Computed values

Task: estimate the GW (G0W0 from PBEsol) result for ordered Sc$_{0.5}$Al$_{0.5}$N [P4/mmm] (uniaxial [110] strain of -1%).
Answer: calculated bandgap energy 1.79 eV

Q: What does DFT-PBEsol give for B2 MgAg [Pm-3m]?
A: The electron-phonon coupling parameter is 0.232 and the conduction-electron mean free path at 300 K is 25.43 nm.

Task: estimate the DFT-r2SCAN result for Ru$_{2}$Ge$_{3}$ [I4/mmm].
Answer: lowest optical phonon frequency at Γ (imaginary shown as negative) 82.53 1/cm

Task: estimate the DFT-PBEsol result for ordered In$_{0.25}$Al$_{0.75}$As [P$\bar{4}$3m].
Answer: arithmetic mean of the Voigt and Reuss shear moduli 35.50 GPa, polycrystalline Young's modulus (Hill) 90.71 GPa, C$_{11}$ 99.84 GPa, C$_{12}$ 52.04 GPa and C$_{44}$ 46.28 GPa

Q: What does DFT-PBEsol give for GaBAs2 [P-4m2] (-2% biaxial strain in the (001) plane)?
A: The lowest optical phonon frequency at Γ (imaginary shown as negative) is 102.3 1/cm.

Q: What does DFT-PBE give for ordered Nb$_{0.5}$Ta$_{0.5}$W [P4/mmm]?
A: The θ$_{D}$ from the mean sound velocity is 293.5 K.

Q: What does DFT (LDA) give for LiHgP [F$\bar{4}$3m]?
A: The formation energy is -0.37 eV atom⁻¹.

Q: What does DFT-PBE give for GaAl2PN4 [I-42m] (on the lattice of GaAl2BN4)?
A: The DOS within ~0.2 eV of E$_{F}$ is 0.294 states/eV per atom.

Q: What does PET-MAD-S 1.6 (machine-learned potential) give for rock-salt PbSe (-0.8% equibiaxial strain in (001))?
A: The lowest optical phonon frequency at Γ (imaginary shown as negative) is 47.91 1/cm.

Q: What does DFT-PBEsol give for A-La$_{2}$O$_{3}$ (uniaxial [0001] strain of -3.6%, laterally clamped)?
A: The calculated bandgap energy is 3.71 eV.
Measurements on unstrained La2O3 (P-3m1) find a band gap of 5.4 eV.

Task: estimate the GW (G0W0 from PBE) result for antifluorite Rb2S [Fm-3m] (at 8 GPa).
Answer: calculated bandgap energy 4.08 eV

Q: What does DFT-HSE06 give for ZnTe (+3% equibiaxial strain in (001), other strain components zero)?
A: The calculated bandgap energy is 1.91 eV.
Experiment gives unstrained ZnTe (F-43m) a band gap of 2.26 eV (298 K).